Calculated properties

DFT-HSE06 predicts that the Ca(Al)-V(N) complex in AlN (aluminum nitride) (charge -1, spin 1/2, about C1 symmetry, nucleus: Ca with 4 N at 2.20 to 2.95 Å, part of the defect, 2.94 Å from the atom with the most spin) (remark: the isotropic part lacks core polarization) has a ⁴³Ca Fermi-contact hyperfine constant of -2.36 MHz and an anisotropic ⁴³Ca hyperfine constant b (A∥ = a + 2b) of -3.14 MHz.
PBEsol on HSE06 geometries predicts that the Ca(Al) defect in alpha-Al₂O₃ (R3̄c) (charge +2, spin 3/2, about C3 symmetry, nucleus: Ca with 6 O at 2.16 to 2.27 Å, part of the defect, 4.12 Å from the atom with the most spin) (remark: the ground state is unsure; the isotropic part lacks core polarization) has a ⁴³Ca Fermi-contact hyperfine constant of -6.46 MHz and an anisotropic ⁴³Ca hyperfine constant b (A∥ = a + 2b) of 0.78 MHz.
DFT-HSE06 gives Ca on Ga's site next to P on N's site in wurtzite GaN (P63mc) (charge 0, spin 1/2, about C3v symmetry, nucleus: Ca with 4 N at 2.18 to 2.58 Å and 1 P at 2.61 Å, part of the defect, 2.61 Å from the atom with the most spin) (remark: the isotropic part lacks core polarization) a ⁴³Ca Fermi-contact hyperfine constant of -21.9 MHz and an anisotropic ⁴³Ca hyperfine constant b (A∥ = a + 2b) of -5.74 MHz.
r2SCAN on HSE06 geometries predicts that Ca on Hf's site next to interstitial Cu in monoclinic HfO2 (P21/c) (charge +2, spin 1/2, about C1 symmetry, nucleus: Ca with 7 O at 2.18 to 2.39 Å and 1 Cu at 2.56 Å, part of the defect, 2.37 Å from the atom with the most spin) (remark: the isotropic part lacks core polarization) has a ⁴³Ca Fermi-contact hyperfine constant of -2.04 MHz and an anisotropic ⁴³Ca hyperfine constant b (A∥ = a + 2b) of -1.39 MHz.
DFT-HSE06 predicts that the Ca(Y)-Hf(Y) complex in cubic Y₂O₃ (charge -1, spin 1/2, on the Y site with 6 O at a mean 2.28 Å and the Y site with 6 O at a mean 2.28 Å, about C1 symmetry, nucleus: Ca with 6 O at 2.35 to 2.46 Å, part of the defect, 5.4 Å from the atom with the most spin) (remark: the isotropic part lacks core polarization) has a ⁴³Ca Fermi-contact hyperfine constant of -0.46 MHz and an anisotropic ⁴³Ca hyperfine constant b (A∥ = a + 2b) of -0.02 MHz.